DFT results

When CuTcO4 in I-4, No. 82 is calculated with r²SCAN+U, the net spin moment is 0.0 μB per atom. We ran r²SCAN on MgTiB4 in Pmmm, No. 47 and found that its net spin moment is 0.0 μB per atom. When ScTiNbB6 in P6mm is calculated with r²SCAN, the net spin moment is 0.0 μB per atom. We ran r²SCAN on CoBO3 in R-3c and found that its net spin moment is 0.0 μB per atom.